Calculations on Ni with DFT-PBEsol yield a density of states within about 0.2 eV of the Fermi level of 1.657 states/eV per atom, a mean Fermi velocity of 2.851 10⁵ m/s, a spin polarisation near the Fermi level of -79.52 %, a shear modulus (Hill average) of 107.5 GPa, a Young's modulus (Hill average) of 278.7 GPa and an elastic constant C11 of 317.5 GPa. As measured, it has a shear modulus of 76 GPa (fcc), a Young's modulus of 210 GPa (approximate) and a C11 of 247 GPa (cubic, single crystal, 298 K).

Calculations on Cd₃F₂Br₂Cl₂ (Fmmm, No. 69) (+1% strain along the [001] axis, no transverse cell relaxation) with DFT-PBE yield an energy relative to the unstrained cell of 0.210 meV/atom and a uniaxial stress, positive in tension of 0.387 GPa.

Calculations on In₂GaSe₂S (Cm, No. 8) (biaxially strained by +2.4% in the (100) plane) with PET-OMat-S+D3(BJ) (machine-learned potential) yield an energy relative to the unstrained cell of 4.752 meV/atom and a mean in-plane stress, positive in tension of 1.150 GPa.

Calculations on Sr₃ZrSn₂O₉ (Cmmm, No. 65) with DFT-PBEsol yield a volume of 13.7 Å³/atom.

With DFT (LDA), we obtain for VSbO5 (Amm2) (+6.75% shear strain between [001] and [010]) (remark: doubtful) a theoretical smallest direct gap of 1.466 eV.

With GFN1-xTB (tight binding), we obtain for AlB₃N₃P (Imm2, No. 44) (P = 1.5 GPa) a volume of 10.7 Å³/atom.

With rev-vdW-DF2, we obtain for Cr2PtSe2Te4 (P3m1) a volume of 23.8 Å³/atom.

Calculations on HfTaNb₂N₄ (P2/m, No. 10) (P = 2.5 GPa) with SCAN yield a density of states within about 0.2 eV of the Fermi level of 0.368 states/eV per atom.